DFT results

Formula  System  Functional  Shortest bond from adsorbate C to surface C [Å]
CO adsorbate on a clean TiC(100) substrate  coverage 0.82 per nm², intact  RPBE  1.32